* S substituting for Cu at the (112)[1-10] symmetric tilt grain boundary in θ-CuAl2, one solute atom per 0.83 nm²: DFT (r2SCAN) (remark: not checked against measurements; the solute relaxes over 1 Å off that site) segregation energy from its most stable form, off the lattice sites beside an empty Cu site, in bulk CuAl2 (negative if bound) (most stable site) -0.99 eV